We ran r2SCAN+rVV10 on rhombohedral Rb₃La₃PaS₈ (R3̄m) and found that its Pa spin moment magnitude (with SOC) is 0.82 Bohr magnetons and its net spin moment with SOC is 0.93 μB per formula unit.
When tetragonal MgNi₄Sn₆ (I4̄2m) is calculated with r2SCAN meta-GGA, the imaginary part of the interband dielectric function at 0.5 eV is 130, the imaginary part of the interband dielectric function at 0.75 eV is 77, the imaginary part of the interband dielectric function at 1 eV is 34, the imaginary part of the interband dielectric function at 1.25 eV is 19, the imaginary part of the interband dielectric function at 1.5 eV is 16 and the imaginary part of the interband dielectric function at 2 eV is 20.
When monoclinic Cs₂Y₂NpSe₆ (C2/m) is calculated with r2SCAN+rVV10, the average volume of cesium atoms by Bader partitioning is 38.5 Å³, the average volume of yttrium atoms by Bader partitioning is 15.3 Å³, the average volume of neptunium atoms by Bader partitioning is 20.2 Å³ and the average volume of selenium atoms by Bader partitioning is 38.7 Å³.
When triclinic Cu₇Au₄Ge (P1̄) is calculated with r2SCAN meta-GGA, the average volume of copper atoms by Bader partitioning is 11.5 Å³, the average volume of gold atoms by Bader partitioning is 19.3 Å³ and the average volume of germanium atoms by Bader partitioning is 15.2 Å³.